Computed values

formula	system	theory	remark	N↑ − N↓ in the atom's Voronoi cell [electrons]
baddeleyite-type HfO2	Sc_{Hf}–La_{Hf}, charge -1, spin 1/2, about C1 symmetry, nucleus: Hf with 7 O at 2.05 to 2.22 Å, 3.05 Å from the atom with the most spin	r2SCAN on HSE06 geometries	this charge is never the stable one	-0.005